formula; symmetry; case; measured; theory; remark; calculated band gap [eV]
GeSe; -; freestanding sheet, +2% in-plane biaxial strain; -; HSEsol; -; 1.41
MoO3; -; freestanding sheet; -; HSE06@PBE; -; 3.24
RbF; -; sheet; -; GGA-PBEsol; -; 4.86
cubic perovskite SrSnO3; -; -; SrSnO3 (Pnma): band gap = 4.16 eV; r2SCAN0; -; 3.91
Y2AgO4; I4/mmm; -; -; GGA-PBE; -; 0.00
TaWMo2P4; Amm2; +2% equibiaxial strain in (001); -; GGA-PBEsol; -; 0.00
HfGeO4; Cmmm; -; -; HSE06@PBE; -; 3.42
Hf3Si3N8; R3; -; -; HSE06@PBE; -; 4.09
Ni2Cu3Al; Pm; -2.4% equibiaxial strain in (001); -; GGA-PBE; -; 0.00
AlNbO2Se2; Cmmm; -; -; SCAN; -; 0.00
LaBiGa2O6; P-3m1; -; -; RPBE; -; 2.33
K4AlTaCl12; R-3m; +2.4% biaxial strain in the (10-10) plane, other dimensions held; -; AM05; -; 1.24
Ti2O3; R-3c; -; band gap = 0.2 eV (corundum, approximate, semiconducting phase below 390 K); HSE03; -; 0.00
rutile SnO2; P4_2/mnm; -1% equibiaxial strain in (001); unstrained SnO2 (P42/mnm): band gap = 3.6 eV (bulk); HSEsol; -; 2.35
SnSi2O6; C2; +1.5% biaxial strain in (001), no Poisson relaxation; -; mBJ; -; 5.65
HfTa2; Fd-3m; -; -; GGA-PBEsol; -; 0.00
YTiFe4; F-43m; -; -; DFT-LDA; doubtful; 0.00
ScInO3; R3c; -0.75% biaxial strain in the (10-10) plane; -; GGA-PBE; -; 2.92
Tl3NbS2Se2; Fmm2; -1.2% biaxial strain in the (001) plane; -; HSE06@PBE; -; 2.27
HfSnS3O; Cm; -; -; r²SCAN; -; 0.69
InGaAl2N4; I-4; -; -; r2SCAN+rVV10; -; 2.38
CaC2; P-1; initial structure: P-1, variant 1; -; DFT-LDA; -; 1.20
ScCu2InO4; P-3m1; -; -; r²SCAN; -; 1.05
ordered AlSe0.5S0.5; Pmn2_1; -; -; GGA-PBE; -; 1.78
ordered In1.5Ga0.5S3; R3; -; -; HSEsol; -; 1.24
chalcopyrite LiInTe2; -; +4.5% biaxial strain in (001), no Poisson relaxation; unstrained LiInTe2 (tetragonal, I-42d): band gap = 1.5 eV (direct); LAK; -; 1.81
SnWO5; Pm; sheared by +5.4% between the [100] and [010] axes; -; PBE0@PBE; doubtful: the cells may differ in a second way, such as a distortion that only some of them made, so their differences needn't come from the stated change; 3.12
LuYAl2O6; P4/mmm; -; -; PW91; -; 2.98
Bi2Sb2Se3Te3; Pm; -0.5% equibiaxial strain in (001); -; PBE+D3(BJ); doubtful: the gap is so narrow that the bands may be crossed or inverted; 0.09
CaMoO3; Pm-3m; at 20 GPa; -; WC; -; 0.00
AlBP2; Pmm2; -; -; vdW-DF2; -; 0.65
BiFe2AlO6; R3; -4.5% biaxial strain in the (0001) plane; -; HSE; -; 2.36